Calculated properties

Within LAK, TaSiC2 [Pmn21] (remark: doubtful: it includes the strain energy of another functional's geometry) is found to have a formation enthalpy of 0.0 eV atom⁻¹.
Ti6Mn3TlIn2 [Cmmm] was studied in DFT-LDA (remark: doubtful: it includes the strain energy of another functional's geometry), where its formation enthalpy equals -0.2 eV atom⁻¹.
Within DFT-LDA, trilithium arsenide [Fm-3m] (remark: doubtful: it includes the strain energy of another functional's geometry) is found to have a formation enthalpy of -0.8 eV atom⁻¹. Experimentally, Li3As (P63/mmc) has a formation enthalpy of -340 kJ/mol.
Within DFT (PBEsol), LiBaGaSb2 [I-4m2] is found to have a formation enthalpy of -0.7 eV atom⁻¹.
Within WC, CaP4 [P21/c] (remark: doubtful: it includes the strain energy of another functional's geometry) is found to have a formation enthalpy of -0.5 eV atom⁻¹.
SrYSn4 [I-4m2] was studied in r2SCAN meta-GGA, where its formation enthalpy equals -0.4 eV atom⁻¹.
Within SCAN+rVV10, ZnGa2SeS3 [Cm] (remark: doubtful: it includes the strain energy of another functional's geometry) is found to have a formation enthalpy of -0.8 eV atom⁻¹.
Within MACE-MPA-0 (machine-learned potential), LuSc3Ti2Co6 [Cm] is found to have a formation enthalpy of -0.3 eV atom⁻¹.
Na3AgAu2C6 [C2/m] was studied in optB86b-vdW, where its formation enthalpy equals 0.3 eV atom⁻¹.
Within HSE06 hybrid DFT, LaLuCo2Si2 [Imma] is found to have a formation enthalpy of -0.6 eV atom⁻¹.
Sc2NiZn [Amm2] was studied in r2SCAN meta-GGA, where its formation enthalpy equals -0.4 eV atom⁻¹.
Na2YBiSe4 [P2/m] was studied in DFT (PBEsol), where its formation enthalpy equals -1.2 eV atom⁻¹.
Within DFT (PBEsol), KSnH [Ama2] is found to have a formation enthalpy of -0.2 eV atom⁻¹.
Within PBEsol+D3(BJ), ilmenite cadmium metastannate [R-3] (remark: doubtful: it includes the strain energy of another functional's geometry) is found to have a formation enthalpy of -1.6 eV atom⁻¹.
CaLa2Cu [P4mm] was studied in PET-MAD-S 1.6 (machine-learned potential), where its formation enthalpy equals 0.0 eV atom⁻¹.
Within PET-OMAD-S (machine-learned potential), SrAgIBr5 [P1] is found to have a formation enthalpy of -1.0 eV atom⁻¹.
Within rev-vdW-DF2, Ca2MgBiAs [Cmc21] (remark: doubtful: it includes the strain energy of another functional's geometry) is found to have a formation enthalpy of -0.9 eV atom⁻¹.
TiOsIn2 [F-43m] was studied in HSE06 hybrid DFT (remark: doubtful: it includes the strain energy of another functional's geometry), where its formation enthalpy equals 0.1 eV atom⁻¹.
Pt3Au [P-6m2] was studied in DFT-LDA, where its formation enthalpy equals 0.1 eV atom⁻¹.
Within PET-OMat-S (machine-learned potential), CuHg2GaTe2S2 [C2] is found to have a formation enthalpy of -0.3 eV atom⁻¹.
Cu3AuI4 [P-43m] was studied in rSCAN, where its formation enthalpy equals -0.2 eV atom⁻¹.
InAlGaAs2P [Cm] was studied in HSE06 hybrid DFT, where its formation enthalpy equals -0.5 eV atom⁻¹.
FeGa [Pm-3m] was studied in HSE06 hybrid DFT, where its formation enthalpy equals 0.2 eV atom⁻¹.
Within MS-PBEl, PtSnSb [Pmn21] (remark: doubtful: it includes the strain energy of another functional's geometry) is found to have a formation enthalpy of -0.5 eV atom⁻¹.